formula & symmetry & method & bulk modulus [GPa] \\
\hline
Pd$_{2}$As$_{2}$O$_{7}$ & #15 & DFT-r2SCAN & 55 \\